First-principles data

1. cubic In2O3, Ge_In-N_O complex, charge +3, spin 1/2, on the In site with 6 O at a mean 2.19 Å, about C1 symmetry, nucleus: In with 6 O at 2.11 to 2.33 Å, 3.19 Å from the atom with the most spin: PBEsol on HSE06 geometries (remark: the isotropic part lacks core polarization) isotropic ¹¹⁵In hyperfine coupling a 49.0 MHz, axial ¹¹⁵In hyperfine coupling b (A∥ = a + 2b) 6.79 MHz
2. InGaZnO4 (space group P2/m), Sn_In-Zn_Ga complex, Ga and Zn ordered in rows, charge +1, spin 1/2, on the In site with 6 O at a mean 2.19 Å, about Cs symmetry, nucleus: In with 6 O at 2.15 to 2.25 Å, 3.14 Å from the atom with the most spin: DD-PBE0 on HSE06 geometries (remark: the isotropic part lacks core polarization) isotropic ¹¹⁵In hyperfine coupling a -13.0 MHz, axial ¹¹⁵In hyperfine coupling b (A∥ = a + 2b) -0.42 MHz